| formula | functional | remark | barrier to pass through the sheet from its deepest physisorption well [eV] |
|---|---|---|---|
| one NO molecule on free-standing monolayer h-BN with a triangular nine-atom hole (six B and three N) whose 9 rim atoms each carry one H | RPBE-D3(0) on r²SCAN+rVV10 geometries | r2SCAN+rVV10 missed its lab check on the few such cases measured; partly strain, at r2SCAN+rVV10's lattice constant | 0.161 |